Calculated properties

Q: What does GGA-PBEsol give for CsYZnS3 (No. 63)?
A: The average volume per atom is 26.2 Å3/atom.

Q: What does isotropic Eliashberg theory in r²SCAN give for ScNb4MoB12 (No. 191) (spin-orbit: if heavy)?
A: The isotropic Eliashberg Tc is 20.3 K.